Task: estimate the r2SCAN meta-GGA result for Mg3RuAg2In3 (space group P-62m).
Answer: absolute value of the nuclear quadrupole coupling constant of indium 186 MHz and highest nuclear quadrupole resonance frequency of indium 30.8 MHz